Calculated properties

1. (114)-oriented tetragonal Cu₂BaKTe₄ surface in I4mm: r2SCAN+rVV10 surface formation energy 0.45 J/m²
2. monoclinic In₂Ba₂Sb₃ in C2/m: r²SCAN root-mean-square Fermi speed ⟨v_F²⟩^(1/2) 3.87 10⁵ m/s, a-axis plasma energy ħω_p 0.84 eV, plasma frequency along the b axis 1.95 eV, c-axis plasma frequency 1.35 eV
3. (121)-oriented orthorhombic Ba₄SbCl₅ surface in Immm: r²SCAN surface formation energy 0.24 J/m²
4. monoclinic MoCaN₃ in C2/m: HSE calculated smallest valence-to-conduction band separation at the same k-point 1.76 eV
5. Li2Tl2GeTe4 in Fmm2: Boltzmann equation in r2SCAN+rVV10 r2SCAN BTE mode-averaged phonon linewidth normalized by frequency at room temperature 8.71 %
6. hexagonal BaGeTeO₆ in P-6c2: r²SCAN K_0 106 GPa
7. Er2Te4O11 in C2/c, (101) surface: r²SCAN surface formation energy 0.38 J/m²
8. Ba2La2MgTi3O12 in P1, (100) surface: r²SCAN surface formation energy 1.21 J/m²
9. monoclinic GdK₃I₆ in C2: r2SCAN+rVV10 K_0 8 GPa
10. (100)-oriented cubic Na₂KSb surface in Fm-3m: r2SCAN+rVV10 surface formation energy 0.52 J/m²
11. (110)-oriented monoclinic Ag₂TeS₂ surface in C2/m: r2SCAN+rVV10 surface formation energy 0.34 J/m²
12. tetragonal GaMg₂CuTe₄ in I-42m: r2SCAN+rVV10 K_0 46 GPa